Computed values

At the an independent-particle absorption spectrum (r²SCAN+U, shifted to HSE06's gap) level, SrV2O5 in Pmmn (gap: HSE06, wavelength: 589, thickness: 500) shows a calculated height of the onset of absorption above the band gap of 0.07 eV, a refractive index at 589 nm of 2.03 and a birefringence at 589 nm of 0.135.
According to an independent-particle absorption spectrum (r²SCAN+U, shifted to HSE06's gap), YMoO3 in Pnma (gap: HSE06, wavelength: 589, thickness: 500) has a calculated height of the onset of absorption above the band gap of 0.30 eV, a refractive index at 589 nm of 2.35 and a birefringence at 589 nm of 0.105.
At the an independent-particle absorption spectrum (r²SCAN, shifted to HSE06's gap) level, Li2B2Se5 in Cmcm (gap: HSE06, wavelength: 589, thickness: 500) shows a calculated height of the onset of absorption above the band gap of 0.35 eV, a refractive index at 589 nm of 2.42 and a birefringence at 589 nm of 0.572.
At the an independent-particle absorption spectrum (r²SCAN, shifted to HSE06's gap) level, HfSiO4 in I41/amd (gap: HSE06, wavelength: 266, thickness: 500) shows a calculated height of the onset of absorption above the band gap of 0.39 eV, a refractive index at 266 nm of 1.98 and a birefringence at 266 nm of 0.058.
At the an independent-particle absorption spectrum (r²SCAN+U, shifted to HSE06's gap) level, O₄TaTi in I4₁md (gap: HSE06, wavelength: 589, thickness: 500) shows a calculated height of the onset of absorption above the band gap of 0.36 eV, a refractive index at 589 nm of 2.37 and a birefringence at 589 nm of 0.250.
According to an independent-particle absorption spectrum (r²SCAN, shifted to G0W0's gap), Mg3WN4 in Pmn21 (gap: G0W0, wavelength: 589, thickness: 500) has a calculated height of the onset of absorption above the band gap of 0.22 eV, a refractive index at 589 nm of 2.19 and a birefringence at 589 nm of 0.032.